First-principles data

crystal	space group	system	method	result
Ni₂Ir	No. 71	-	G₀W₀@r2SCAN	lifetime of electrons at 2 eV by G0W0 3.7 fs; inelastic mean free path of electrons at 2 eV by G0W0 3.7 nm; inelastic mean free path of electrons at 5 eV by G0W0 2.0 nm; lifetime of holes at 2 eV by G0W0 2.2 fs; inelastic mean free path of holes at 2 eV by G0W0 0.5 nm
BaCuP	No. 194	-	G₀W₀@r2SCAN	lifetime of electrons at 2 eV by G0W0 6.1 fs; inelastic mean free path of electrons at 2 eV by G0W0 3.0 nm; inelastic mean free path of electrons at 5 eV by G0W0 1.5 nm; lifetime of holes at 2 eV by G0W0 5.9 fs; inelastic mean free path of holes at 2 eV by G0W0 1.8 nm
Pd₆Au₃In	No. 11	-	G₀W₀@r2SCAN	lifetime of electrons at 2 eV by G0W0 9.9 fs; inelastic mean free path of electrons at 2 eV by G0W0 9.3 nm; inelastic mean free path of electrons at 5 eV by G0W0 2.11 nm; lifetime of holes at 2 eV by G0W0 2.5 fs; inelastic mean free path of holes at 2 eV by G0W0 0.4 nm
Pd₄Au₃Ga	No. 123	start: r²SCAN	G₀W₀@r2SCAN	lifetime of electrons at 2 eV by G0W0 12.3 fs; inelastic mean free path of electrons at 2 eV by G0W0 14.2 nm; lifetime of holes at 2 eV by G0W0 5.2 fs; inelastic mean free path of holes at 2 eV by G0W0 1.1 nm; inelastic mean free path of electrons at 5 eV by G0W0 2.4 nm
HfTi₂Sn	No. 63	-	G₀W₀@r2SCAN	lifetime of electrons at 2 eV by G0W0 4.1 fs; inelastic mean free path of electrons at 2 eV by G0W0 0.8 nm; inelastic mean free path of electrons at 5 eV by G0W0 0.3 nm; lifetime of holes at 2 eV by G0W0 3.3 fs; inelastic mean free path of holes at 2 eV by G0W0 0.79 nm
Sc2TaCo3	P-3m1	start: r²SCAN	G₀W₀@r2SCAN	lifetime of electrons at 2 eV by G0W0 8.4 fs; inelastic mean free path of electrons at 2 eV by G0W0 1.9 nm; lifetime of holes at 2 eV by G0W0 9.5 fs; inelastic mean free path of holes at 2 eV by G0W0 1.4 nm; inelastic mean free path of electrons at 5 eV by G0W0 0.7 nm
Sr₂Pd₃In	No. 166	-	G₀W₀@r2SCAN	lifetime of electrons at 2 eV by G0W0 7.1 fs; inelastic mean free path of electrons at 2 eV by G0W0 2.5 nm; inelastic mean free path of electrons at 5 eV by G0W0 0.9 nm; lifetime of holes at 2 eV by G0W0 15.1 fs; inelastic mean free path of holes at 2 eV by G0W0 2.9 nm
Rh₃Sb	No. 221	-	G₀W₀@r2SCAN	lifetime of electrons at 2 eV by G0W0 6.5 fs; inelastic mean free path of electrons at 2 eV by G0W0 3.7 nm; inelastic mean free path of electrons at 5 eV by G0W0 3.0 nm; lifetime of holes at 2 eV by G0W0 3.1 fs; inelastic mean free path of holes at 2 eV by G0W0 1.0 nm
Mg₂Pd₃Au	No. 65	-	G₀W₀@r2SCAN	lifetime of electrons at 2 eV by G0W0 11.5 fs; inelastic mean free path of electrons at 2 eV by G0W0 12.9 nm; inelastic mean free path of electrons at 5 eV by G0W0 2.2 nm; lifetime of holes at 2 eV by G0W0 11.8 fs; inelastic mean free path of holes at 2 eV by G0W0 2.1 nm
1T-SiTe₂	-	-	G₀W₀@r2SCAN	lifetime of electrons at 2 eV by G0W0 3.5 fs; inelastic mean free path of electrons at 2 eV by G0W0 1.8 nm; inelastic mean free path of electrons at 5 eV by G0W0 1.63 nm; lifetime of holes at 2 eV by G0W0 2.7 fs; inelastic mean free path of holes at 2 eV by G0W0 2.0 nm
Na₃Ba₂Si₂	No. 12	start: r²SCAN	G₀W₀@r2SCAN	lifetime of electrons at 2 eV by G0W0 2.55 fs; inelastic mean free path of electrons at 2 eV by G0W0 1.2 nm; lifetime of holes at 2 eV by G0W0 1.9 fs; inelastic mean free path of holes at 2 eV by G0W0 0.4 nm; inelastic mean free path of electrons at 5 eV by G0W0 0.4 nm
Co2Si3	P63/mmc	-	G₀W₀@r2SCAN	lifetime of electrons at 2 eV by G0W0 7.0 fs; inelastic mean free path of electrons at 2 eV by G0W0 5.4 nm; inelastic mean free path of electrons at 5 eV by G0W0 1.71 nm; lifetime of holes at 2 eV by G0W0 3.7 fs; inelastic mean free path of holes at 2 eV by G0W0 0.6 nm
Sr₃Si₄	No. 71	-	G₀W₀@r2SCAN	lifetime of electrons at 2 eV by G0W0 4.0 fs; inelastic mean free path of electrons at 2 eV by G0W0 2.0 nm; inelastic mean free path of electrons at 5 eV by G0W0 0.8 nm; lifetime of holes at 2 eV by G0W0 5.5 fs; inelastic mean free path of holes at 2 eV by G0W0 1.7 nm
KCo₂N₂	No. 140	start: r²SCAN	G₀W₀@r2SCAN	lifetime of electrons at 2 eV by G0W0 5.0 fs; inelastic mean free path of electrons at 2 eV by G0W0 1.4 nm; lifetime of holes at 2 eV by G0W0 5.5 fs; inelastic mean free path of holes at 2 eV by G0W0 0.6 nm; inelastic mean free path of electrons at 5 eV by G0W0 1.3 nm
ZrTi₂N	No. 194	-	G₀W₀@r2SCAN	lifetime of electrons at 2 eV by G0W0 4.0 fs; inelastic mean free path of electrons at 2 eV by G0W0 1.0 nm; inelastic mean free path of electrons at 5 eV by G0W0 0.3 nm; lifetime of holes at 2 eV by G0W0 2.5 fs; inelastic mean free path of holes at 2 eV by G0W0 0.6 nm
Ta₃Al	No. 63	-	G₀W₀@r2SCAN	lifetime of electrons at 2 eV by G0W0 6.5 fs; inelastic mean free path of electrons at 2 eV by G0W0 2.8 nm; inelastic mean free path of electrons at 5 eV by G0W0 0.6 nm; lifetime of holes at 2 eV by G0W0 5.2 fs; inelastic mean free path of holes at 2 eV by G0W0 1.3 nm
NaIr₄Sb₁₂	No. 204	-	G₀W₀@r2SCAN	lifetime of electrons at 2 eV by G0W0 8.4 fs; inelastic mean free path of electrons at 2 eV by G0W0 3.3 nm; inelastic mean free path of electrons at 5 eV by G0W0 1.2 nm; lifetime of holes at 2 eV by G0W0 12.9 fs; inelastic mean free path of holes at 2 eV by G0W0 3.5 nm
BaPt	P63/mmc	-	G₀W₀@r2SCAN	lifetime of electrons at 2 eV by G0W0 4.2 fs; inelastic mean free path of electrons at 2 eV by G0W0 1.53 nm; inelastic mean free path of electrons at 5 eV by G0W0 0.8 nm; lifetime of holes at 2 eV by G0W0 8.6 fs; inelastic mean free path of holes at 2 eV by G0W0 3.5 nm
HfTaC₂	No. 166	-	G₀W₀@r2SCAN	lifetime of electrons at 2 eV by G0W0 11.1 fs; inelastic mean free path of electrons at 2 eV by G0W0 9.5 nm; inelastic mean free path of electrons at 5 eV by G0W0 1.9 nm; lifetime of holes at 2 eV by G0W0 15.7 fs; inelastic mean free path of holes at 2 eV by G0W0 11.8 nm
Hf₃Rh	No. 63	start: r²SCAN	G₀W₀@r2SCAN	lifetime of electrons at 2 eV by G0W0 4.7 fs; inelastic mean free path of electrons at 2 eV by G0W0 1.3 nm; lifetime of holes at 2 eV by G0W0 3.1 fs; inelastic mean free path of holes at 2 eV by G0W0 1.1 nm; inelastic mean free path of electrons at 5 eV by G0W0 0.4 nm
Ti₂CoAl₈	No. 123	-	G₀W₀@r2SCAN	lifetime of electrons at 2 eV by G0W0 4.5 fs; inelastic mean free path of electrons at 2 eV by G0W0 1.8 nm; inelastic mean free path of electrons at 5 eV by G0W0 0.8 nm; lifetime of holes at 2 eV by G0W0 6.6 fs; inelastic mean free path of holes at 2 eV by G0W0 2.1 nm
Ni4GeSi3	P21/m	-	G₀W₀@r2SCAN	lifetime of electrons at 2 eV by G0W0 8.8 fs; inelastic mean free path of electrons at 2 eV by G0W0 6.1 nm; inelastic mean free path of electrons at 5 eV by G0W0 1.8 nm; lifetime of holes at 2 eV by G0W0 10.9 fs; inelastic mean free path of holes at 2 eV by G0W0 1.3 nm
Y₄As₃	No. 166	-	G₀W₀@r2SCAN	lifetime of electrons at 2 eV by G0W0 3.6 fs; inelastic mean free path of electrons at 2 eV by G0W0 1.4 nm; inelastic mean free path of electrons at 5 eV by G0W0 0.53 nm; lifetime of holes at 2 eV by G0W0 11.5 fs; inelastic mean free path of holes at 2 eV by G0W0 2.7 nm
Y₂Rh₃In	No. 166	-	G₀W₀@r2SCAN	lifetime of electrons at 2 eV by G0W0 6.6 fs; inelastic mean free path of electrons at 2 eV by G0W0 1.59 nm; inelastic mean free path of electrons at 5 eV by G0W0 0.6 nm; lifetime of holes at 2 eV by G0W0 4.6 fs; inelastic mean free path of holes at 2 eV by G0W0 1.2 nm
MoSi2-type Ti₂Pd	No. 139	-	G₀W₀@r2SCAN	lifetime of electrons at 2 eV by G0W0 3.9 fs; inelastic mean free path of electrons at 2 eV by G0W0 1.2 nm; inelastic mean free path of electrons at 5 eV by G0W0 0.7 nm; lifetime of holes at 2 eV by G0W0 3.2 fs; inelastic mean free path of holes at 2 eV by G0W0 1.5 nm
Pd₂Se₃	No. 60	-	G₀W₀@r2SCAN	lifetime of electrons at 2 eV by G0W0 2.6 fs; inelastic mean free path of electrons at 2 eV by G0W0 0.6 nm; inelastic mean free path of electrons at 5 eV by G0W0 1.1 nm; lifetime of holes at 2 eV by G0W0 5.8 fs; inelastic mean free path of holes at 2 eV by G0W0 1.1 nm
CaPdIn₄	No. 63	-	G₀W₀@r2SCAN	lifetime of electrons at 2 eV by G0W0 14.1 fs; inelastic mean free path of electrons at 2 eV by G0W0 7.3 nm; inelastic mean free path of electrons at 5 eV by G0W0 0.9 nm; lifetime of holes at 2 eV by G0W0 7.7 fs; inelastic mean free path of holes at 2 eV by G0W0 4.1 nm
Sr2Nb5O9	P4/mmm	start: r²SCAN	G₀W₀@r2SCAN	lifetime of electrons at 2 eV by G0W0 2.5 fs; inelastic mean free path of electrons at 2 eV by G0W0 0.8 nm; lifetime of holes at 2 eV by G0W0 4.6 fs; inelastic mean free path of holes at 2 eV by G0W0 1.4 nm; inelastic mean free path of electrons at 5 eV by G0W0 0.8 nm
kravtsovite (PdAg₂S)	-	-	G₀W₀@r2SCAN	lifetime of electrons at 2 eV by G0W0 9.1 fs; inelastic mean free path of electrons at 2 eV by G0W0 5.0 nm; inelastic mean free path of electrons at 5 eV by G0W0 1.85 nm; lifetime of holes at 2 eV by G0W0 8.9 fs; inelastic mean free path of holes at 2 eV by G0W0 1.3 nm
Pd₅InP	No. 123	-	G₀W₀@r2SCAN	lifetime of electrons at 2 eV by G0W0 12.1 fs; inelastic mean free path of electrons at 2 eV by G0W0 8.7 nm; inelastic mean free path of electrons at 5 eV by G0W0 2.2 nm; lifetime of holes at 2 eV by G0W0 14.1 fs; inelastic mean free path of holes at 2 eV by G0W0 2.73 nm
Sr₃Au₂	No. 148	-	G₀W₀@r2SCAN	lifetime of electrons at 2 eV by G0W0 3.4 fs; inelastic mean free path of electrons at 2 eV by G0W0 0.5 nm; inelastic mean free path of electrons at 5 eV by G0W0 0.254 nm
orthorhombic PtSi	Pnma	-	G₀W₀@r2SCAN	lifetime of electrons at 2 eV by G0W0 9.1 fs; inelastic mean free path of electrons at 2 eV by G0W0 6.5 nm; inelastic mean free path of electrons at 5 eV by G0W0 2.2 nm; lifetime of holes at 2 eV by G0W0 14.4 fs; inelastic mean free path of holes at 2 eV by G0W0 7.0 nm